DFT results

Q: What does DFT (r2SCAN) give for Pb2CdSnS4 (space group No. 10)?
A: The average distance from S to its 6 nearest neighbors is 2.903 angstrom.

Q: What does DFT (r2SCAN) give for Ag2SnAsSe2S2 (space group P1) (2 + 2 superlattice)?
A: The average distance from S to its 6 nearest neighbors is 2.841 angstrom.

Q: What does hybrid DFT (HSE06) give for BaSr2TeS2 (space group No. 9)?
A: The average distance from S to its 6 nearest neighbors is 3.152 angstrom.